Calculated properties

Formula  Space group  System  Theory  Remark  Average phonon-defect relaxation rate 1/τ at 2 THz, mass mismatch only [ns⁻¹]  Average phonon-defect relaxation rate 1/τ at 3 THz, mass mismatch only [ns⁻¹]  Average phonon-defect relaxation rate 1/τ at 4 THz, mass mismatch only [ns⁻¹]  Average phonon-defect relaxation rate 1/τ at 6 THz, mass mismatch only [ns⁻¹]  Average phonon-defect relaxation rate 1/τ at 8 THz, mass mismatch only [ns⁻¹]  Average phonon-defect relaxation rate 1/τ at 12 THz, mass mismatch only [ns⁻¹]
4H-SiC  P6$_3$mc, hexagonal  Bi-for-Si substitution (BiSi), 4H, hexagonal silicon site, +1 charge state, defect density 1e20 cm⁻³, electron-phonon scattering neglected  PBEsol (partly with r2SCAN force constants) + T-matrix and Boltzmann transport  the same calculation in r2SCAN missed its lab check on dopants that give free carriers; from a small supercell, whose images affect the defect strongly  6.3  110  800  100  59  68